First-principles data

When the (10-10) surface of wurtzite GaN (P63mc) (8.3 Å film) is calculated with vdW-DF-cx, the ionization potential (IP) is 5.71 eV. Experiment gives GaN (P63mc) an ionisation energy of 7.5 eV (p-type; sum of electron affinity and band gap).

We ran DFT-PBEsol on neutral Ge on the Pd site (site 1 of 2) in orthorhombic NiPdGe (Pmn21) (supercell of 24 atoms) and found that its density of states within about 0.4 eV of the Fermi energy is 0.434 states/eV per atom.

When monoclinic LuYO3 (C2/m) is calculated with DFT (r2SCAN), the effective mass of electrons is 0.82 mₑ.

When a 2D slab of 3R-MoS2 (R3m) (1 layer thick) is calculated with PBE+D3(BJ), the average nearest-neighbor distance is 2.403 angstrom, the vertical height h between the lowest and highest atoms is 3.137 angstrom and the unit-cell edge length a is 3.152 angstrom.

We ran DFT (LDA) on the (100) surface of monoclinic Ni2Co3Si10 (C2/m) (10.9 Å thick layer) and found that its surface formation energy is 2.25 J/m^2.

We ran PBE+D3(BJ) on a Cl-for-S substitution (site 1 of 4) in trigonal ordered W0.5Mo0.5S2 (P-3m1) (Cl doping level: 4.17%) (remark: doubtful) and found that its unit-cell edge length c is 24.20 angstrom.

We ran DFT (r2SCAN) on the (001) surface of orthorhombic Cu4Pt (Immm) (19.5 Å thick layer) and found that its surface formation energy is 1.95 J/m^2.

We ran DFT-PBEsol on monoclinic ordered PtGe0.5Si0.5 (P21/c) and found that its density of states within about 0.4 eV of the Fermi energy is 0.265 states/eV per atom.

We ran DFT (r2SCAN) on Cs2SiCl6 (Fm-3m) and found that its ρ_calc is 3.109 g/cm³, its average nearest-neighbor distance is 2.545 angstrom, its unit-cell edge length a is 10.27 angstrom and its nearest-neighbor distance averaged over Cl atoms is 2.231 angstrom.

When a neutral Y vacancy (site 1 of 2) in monoclinic ordered YSc0.5Al0.5N2 (P2/m) (supercell of 32 atoms) is calculated with PBE0 (remark: doubtful: the moment doesn't fit the electron count, so bands are partly filled on this k-mesh), the calculated largest eigenvalue gap in the neighborhood of the Fermi level is 1.180 eV, the calculated highest occupied to lowest unoccupied eigenvalue gap is 0.000 eV, the net spin magnetic moment per cell is 1.5 μ_B and the maximum spin magnetic moment on a single atom is 0.170 μ_B.

We ran r²SCAN+D3(BJ) on a 2D slab of rhombohedral HgPbTe2 (R3m) (layer count 3) and found that its effective mass of electrons is 0.07 mₑ.

When Si substituting for N (site 2 of 6) in In2AlN3 (Cm) (4.17% Si) is calculated with DFT (r2SCAN), the unit-cell edge length a is 17.82 angstrom, the b-axis lattice constant is 3.383 angstrom, the unit-cell edge length c is 5.617 angstrom, the average nearest-neighbor distance at the 4-coordinate dopant site is 2.390 angstrom and the relative change in mean atomic volume is 2.771 %.

When a 2D slab of rhombohedral Bi2Te3 (R-3m) (layer count 2) is calculated with rev-vdW-DF2, the electron affinity is 4.68 eV. In experiments on Bi2Te3 (R-3m), the electron affinity is 5.2 eV.

We ran DFT-PBE on the (111) surface of bcc Ta (4.7 Å thick layer) and found that its density of states within about 0.2 eV of the Fermi energy is 0.978 states/eV per atom.

We ran PBE+U on the (10-10) surface of rhombohedral CoF3 (R-3c) (4.4 Å thick layer) (remark: not the ground state) and found that its ionization potential (IP) is 9.00 eV.

When a 2D slab of monoclinic InSe (C2/m) (layer count 3) is calculated with r²SCAN+D4, the cleavage energy E_cl is 0.35 J/m^2.

When a sheet of TiPBr (P3m1) (1 layer) is calculated with r²SCAN+D3(BJ)-ATM, the enthalpy of formation is -0.97 eV/atom.

We ran DFT-PBE on the (010) surface of MnP-type PdSi (5.2 Å thick layer) and found that its vacuum work function is 4.57 eV.

When rhombohedral GaInNSb (R3m) is calculated with vdW-DF-C09, the density of states within about 0.2 eV of the Fermi energy is 0.200 states/eV per atom.

When cubic ordered Mg0.25Cd0.75O (P-43m) is calculated with RPBE, the enthalpy of formation is -1.30 eV/atom.

We ran DFT-PBEsol on a Si-for-Ga substitution in cubic GaAuLi2 (F-43m) (1 out of 8) and found that its density of states within about 0.4 eV of the Fermi energy is 0.295 states/eV per atom.

We ran DFT-PBEsol on the (001) surface of Te (Pm-3m) (19.2 Å film) (remark: doubtful: it includes the strain energy of another functional's geometry) and found that its surface formation energy is 0.31 J/m^2.

When a Ga-for-Al substitution in orthorhombic AlRe3 (Cmcm) (1 out of 6) is calculated with WC, the density of states within about 0.4 eV of the Fermi energy is 0.645 states/eV per atom.

When the (110) surface of B2 AlIr (12.7 Å thick layer) is calculated with DFT-PBEsol, the density of states within about 0.2 eV of the Fermi energy is 0.281 states/eV per atom.